Simulation summary

Formula & System & Theory & Remark & Result \\
\hline
bare Ru(0001) & reaction Hf(NEtMe)4 → C12H31HfN4* + H* (by C-H scission; Hf(NEtMe)4 = tetrakis(ethylmethylamido)hafnium) at a full inhibitor layer of trimethoxy(propyl)silane (bound by Si(nPr)(OMe)3 → SiC6H15O3* + ½ H2; 1.9 per nm²), 1.57 nm² cell, gas at 10 Pa & transition-state theory on r2SCAN+rVV10 & not checked against measurements; an unconfirmed saddle; the inhibitors move aside, over an unknown barrier; with estimated vibrations & Arrhenius activation energy of the reaction from the adsorbed state (250 °C) 0.88 eV; log10 of the prefactor of the reaction from the adsorbed state in s⁻¹ (250 °C) 9.7; log10 of the rate constant of the reaction from the adsorbed state in s⁻¹ (250 °C) 1.3; log10 of the reverse rate constant in s⁻¹ (250 °C) 5.1; log10 of the reaction probability per collision (250 °C) -11.5 \\
amorphous SiO2 with 4.1 OH per nm² & reaction Hacac → acac* + H* (by O-H scission, opening one of the surface's Si-O bonds; Hacac = acetylacetone (enol)), 1.45 nm² cell, gas at 10 Pa & transition-state theory on r2SCAN+rVV10 & this method missed its lab check on sticking probabilities; one patch of a glass that a learned potential made; the slab has a lower form; with estimated vibrations & Arrhenius activation energy of the reaction from the adsorbed state (250 °C) 1.34 eV; log10 of the prefactor of the reaction from the adsorbed state in s⁻¹ (250 °C) 12.0; log10 of the rate constant of the reaction from the adsorbed state in s⁻¹ (250 °C) -0.9; log10 of the reverse rate constant in s⁻¹ (250 °C) 1.4; log10 of the forward rate per site in s⁻¹, ignoring the reverse reaction (250 °C) -4.4 \\
amorphous TiO2 film surface with an areal OH density of 4.1/nm² & reaction O-H* + TiCl4 → O-TiCl3* + HCl at a full inhibitor layer of bis(dimethylamino)dimethylsilane (bound by SiMe2(NMe2)2 + H* → SiC4H12N* + C2H7N; 2.0 per nm²), less one molecule per cell,, 1.46 nm² cell, gas at 10 Pa & transition-state theory on rev-vdW-DF2//r2SCAN+rVV10 & not checked against measurements; one patch of a glass that a learned potential made; with estimated vibrations & Arrhenius activation energy of the reaction from the adsorbed state (250 °C) 0.53 eV; log10 of the rate constant of the reaction from the adsorbed state in s⁻¹ (250 °C) 8.0; log10 of the reverse rate constant in s⁻¹ (250 °C) 7.8; Arrhenius activation energy of desorption of the gaseous product (250 °C) 0.35 eV; log10 of the rate constant of desorption of the gaseous product in s⁻¹ (250 °C) 11.9; log10 of the reaction probability per collision (250 °C) -1.1 \\
TiN(111), with a full layer of O in the places of the next N, and H on one O in three & reaction Mo(CO)6 → Mo(CO)5* + CO, 0.93 nm² cell, gas at 10 Pa & transition-state theory on rev-vdW-DF2//r2SCAN+rVV10 & this method missed its lab check on sticking probabilities; the saddle may be that of another motion & Arrhenius activation energy of the reaction from the adsorbed state (250 °C) 1.35 eV; log10 of the rate constant of the reaction from the adsorbed state in s⁻¹ (250 °C) 0.2; log10 of the reverse rate constant in s⁻¹ (250 °C) 5.3; log10 of the reaction probability per collision (250 °C) -13.4 \\
clean W(110) surface & reaction Hf(MeCp)2Me(OMe) → C14H19HfO* + H* (by C-H scission; Hf(MeCp)2Me(OMe) = methoxo(methyl)bis(methylcyclopentadienyl)hafnium) at a full inhibitor layer of acetic acid (bound by AcOH → C2H3O2* + ½ H2; 7.4 per nm²), 1.48 nm² cell, gas at 10 Pa & transition-state theory on rev-vdW-DF2//r2SCAN+rVV10 & not checked against measurements; from a constrained structure, not a true saddle; its electronic state is in doubt; the inhibitors move aside, over an unknown barrier; with estimated vibrations & Arrhenius activation energy of the reaction from the adsorbed state (250 °C) 4.73 eV; log10 of the rate constant of the reaction from the adsorbed state in s⁻¹ (250 °C) -34.9 \\
clean Cu(111) surface & reaction HfCl4 → HfCl3* + Cl* at a full inhibitor layer of diethyl sulfide (bound by Et2S → C4H9S* + ½ H2; 2.7 per nm²), 1.48 nm² cell, gas at 10 Pa & transition-state theory on r2SCAN+rVV10 & not checked against measurements; a higher saddle may lie on the way; the inhibitors move aside, over an unknown barrier; with estimated vibrations & Arrhenius activation energy of the reaction from the adsorbed state (250 °C) 0.32 eV; log10 of the prefactor of the reaction from the adsorbed state in s⁻¹ (250 °C) 13.1; log10 of the rate constant of the reaction from the adsorbed state in s⁻¹ (250 °C) 10.1; log10 of the reverse rate constant in s⁻¹ (250 °C) 10.9; log10 of the forward rate per site in s⁻¹, ignoring the reverse reaction (250 °C) 4.1 \\
a-Si3N4 slab terminated by NH2 (4.3 nm⁻²) and NH (4.3 nm⁻²) & reaction Mo(C6H6)2 → Mo(C6H6)* + C6H6, 1.16 nm² cell, gas at 10 Pa & transition-state theory on rev-vdW-DF2//r2SCAN+rVV10 & this method missed its lab check on sticking probabilities; a lower path may exist; its edge-sharing tetrahedra may be unusually reactive; one patch of a glass that a learned potential made; the saddle may be that of another motion; the slab has a lower form & Arrhenius activation energy of the reaction from the adsorbed state (250 °C) 2.06 eV; log10 of the rate constant of the reaction from the adsorbed state in s⁻¹ (250 °C) -7.3; log10 of the reverse rate constant in s⁻¹ (250 °C) 3.5 \\
amorphous Al2O3 film surface with an areal OH density of 7.2/nm² & reaction [C4H10O3P]* + Ru(tmm)(CO)3 → [C4H10O3P]Ru(tmm)(CO)2* + CO (Ru(tmm)(CO)3 = tricarbonyl(trimethylenemethane)ruthenium) at a full inhibitor layer of butylphosphonic acid (bound by BuPO3H2 + OH* → PC4H10O3* + H2O; 5.4 per nm²), less one molecule per cell,, 1.11 nm² cell, gas at 10 Pa & transition-state theory on HSE06-D3(BJ)//r2SCAN+rVV10 & not checked against measurements; one patch of a glass that a learned potential made; the reference layer relaxed to a lower form; the slab has a lower form; with estimated vibrations & Arrhenius activation energy of the reaction from the adsorbed state (250 °C) 1.69 eV; log10 of the rate constant of the reaction from the adsorbed state in s⁻¹ (250 °C) -4.3; log10 of the reverse rate constant in s⁻¹ (250 °C) 11.0; Arrhenius activation energy of desorption of the gaseous product (250 °C) 0.26 eV; log10 of the rate constant of desorption of the gaseous product in s⁻¹ (250 °C) 12.6; log10 of the reaction probability per collision (250 °C) -17.4 \\
clean Mo(110) surface & reaction [CH3S]* + MoCl5 → Cl* + [CH3S]MoCl4 at a full inhibitor layer of methanethiol (bound by MeSH → CH3S* + ½ H2; 7.8 per nm²), 1.54 nm² cell, gas at 10 Pa & transition-state theory on rev-vdW-DF2//r2SCAN+rVV10 & not checked against measurements; each molecule is taken to wait as the bound ion; from a constrained structure, not a true saddle; the adsorbed precursor is ionized, so this holds only at about one per cell; with estimated vibrations & Arrhenius activation energy of the reaction from the adsorbed state (400 °C) 1.97 eV; log10 of the rate constant of the reaction from the adsorbed state in s⁻¹ (400 °C) -2.8 \\
AlN(0001), with NH2 on three in four of the top Al atoms and NH3 on the rest & reaction NH2* + aniline → NHPh* + NH3, 1.00 nm² cell, gas at 10 Pa & transition-state theory on ωB97M-V//r2SCAN+rVV10 & r2SCAN+rVV10 missed its lab check on sticking probabilities; a higher saddle may lie on the way; the polar slab has an unscreened field; the saddle may be that of another motion & Arrhenius activation energy of the reaction from the adsorbed state (250 °C) 1.87 eV; log10 of the rate constant of the reaction from the adsorbed state in s⁻¹ (250 °C) -6.0; log10 of the reverse rate constant in s⁻¹ (250 °C) 3.6; log10 of the reaction probability per collision (250 °C) -16.7 \\
amorphous HfO2 film surface with an areal OH density of 6.7/nm² & reaction O-H* + HfCp(NMe2)3 → O-Hf(C5H5)(NMe2)2* + HNMe2 (HfCp(NMe2)3 = (cyclopentadienyl)tris(dimethylamido)hafnium) at a full inhibitor layer of 2,2,6,6-tetramethyl-3,5-heptanedione (enol) (bound by Hthd + OH* → C11H19O2* + H2O; 1.7 per nm²), 1.19 nm² cell, gas at 10 Pa & transition-state theory on r2SCAN+rVV10 & not checked against measurements; from a constrained structure, not a true saddle; one patch of a glass that a learned potential made; with estimated vibrations & Arrhenius activation energy of the reaction from the adsorbed state (250 °C) 4.34 eV; log10 of the prefactor of the reaction from the adsorbed state in s⁻¹ (250 °C) 8.1; log10 of the rate constant of the reaction from the adsorbed state in s⁻¹ (250 °C) -33.8; log10 of the reaction probability per collision (250 °C) -46.5 \\